First-principles data

1. V₃As₂Se₃ (P2₁/m, No. 11): HSE06+D3 density 6.06 g/cm³
2. lanthanum chromite (Imma, No. 74): r2SCAN+U density 6.75 g/cm³, energy above competing phases -125 meV/atom [observed: LaCrO3 (perovskite, Pnma): density 6.74 g/cm³]
3. ZnCo2HfO6 (C2/m): r2SCAN+U density 6.25 g/cm³, energy above competing phases 295 meV/atom
4. LaYHfSe₅ (P2₁/m, No. 11): r2SCAN+rVV10 density 6.34 g/cm³, energy above competing phases 95 meV/atom, cohesive energy 5.52 eV/atom
5. La2MgPtSe5 (P21/c): r2SCAN+rVV10 density 6.51 g/cm³, energy above competing phases 131 meV/atom, cohesive energy 4.91 eV/atom
6. AlTiS₃ (C2/m, No. 12): r2SCAN+U+rVV10 density 3.06 g/cm³, energy above competing phases 14 meV/atom
7. Mg₃NbO₅ (P321, No. 150): DFT-r2SCAN density 4.33 g/cm³, energy above competing phases 81 meV/atom, cohesive energy 5.72 eV/atom
8. Zr₅GaBi (P6₃/mmc, No. 194): DFT-r2SCAN density 7.91 g/cm³, energy above competing phases 257 meV/atom, cohesive energy 4.99 eV/atom, states at Fermi level 0.99 per eV per atom
9. Zr2CO6 (P-1): r2SCAN+rVV10 density 4.33 g/cm³, energy above competing phases 45 meV/atom, cohesive energy 7.04 eV/atom
10. Cr₃CoB₂ (Fmm2, No. 42), no spin: DFT-r2SCAN density 7.30 g/cm³, cohesive energy 4.78 eV/atom, states at Fermi level 0.491 per eV per atom
11. AlCr₃Te₆ (P-31m, No. 162): DFT-r2SCAN density 6.12 g/cm³, energy above competing phases 86 meV/atom, cohesive energy 3.17 eV/atom, states at Fermi level 0.45 per eV per atom
12. Bi₂O(SO₄) (I4₁/a, No. 88): r2SCAN+rVV10 density 6.40 g/cm³, energy above competing phases 328 meV/atom, cohesive energy 3.96 eV/atom, states at Fermi level 0.20 per eV per atom
13. LaNiB (P2₁/c, No. 14): DFT-r2SCAN density 6.94 g/cm³, energy above competing phases 27 meV/atom, cohesive energy 5.33 eV/atom, states at Fermi level 0.23 per eV per atom
14. CuMgGeVO₆ (P-1, No. 2): r2SCAN+U density 4.66 g/cm³
15. AlSi₃N₅ (P2₁/m, No. 11): DFT-r2SCAN density 3.12 g/cm³, energy above competing phases 70 meV/atom, cohesive energy 5.91 eV/atom
16. CsRbRuO₄ (Pnma, No. 62): DFT-r2SCAN density 4.32 g/cm³, cohesive energy 4.20 eV/atom